First-principles data

compound  space group  case  method  result
orthorhombic K2Li2SnTe4(110) slab  Fmm2, no. 42  d_slab = 17.3 Å  HSE06  calculated energy gap 1.94 eV
monoclinic Pd2Te2SeS(100) slab  P2_1, no. 4  d_slab = 6.1 Å  LDA  ionization potential (IP) 5.23 eV